DFT results

When substitutional O on the N site (O(N)) (next to 4 Co and 2 Ni) in Co3Ni3Cd2N2 in No. 47 (doped with 25% oxygen) is calculated with HSE06, the total magnetization of the cell is 9.504 μ_B and the maximum site-projected spin moment is 1.754 μ_B.
When substitutional N on the C site (N(C)) (next to 4 Si) in TiSi2C3 in No. 186 (doped with 16.7% nitrogen) is calculated with LDA (remark: doubtful), the total magnetization of the cell is 0.266 μ_B and the maximum site-projected spin moment is 0.158 μ_B.